Computed values

With PBEsol, we obtain for a (001) MgO/CaO superlattice in the rock-salt structure (alternating 3 and 1 cation planes, zero stress) (remark: not checked against measurements) an energy relative to 0.75 rock-salt MgO + 0.25 rock-salt CaO of 198.4 meV per formula unit.